Simulation summary

- TaZr5C6 [No. 12]: DFT-r2SCAN plasma energy ħω_p (r2SCAN) 4.46 eV, ρ(300 K) for 8 nm × 8 nm wire from r2SCAN 41.8 μΩ·cm, r2SCAN electron-phonon resistivity at 77 K in the Ziman approximation 1.33 μΩ·cm, r2SCAN Drude scattering time τ at room temperature 14.0 fs, temperature coefficient of the phonon-limited resistivity at room temperature in r2SCAN 0.491 % per K, resistivity ratio of the least conductive to the most conductive direction at the r2SCAN level 1.07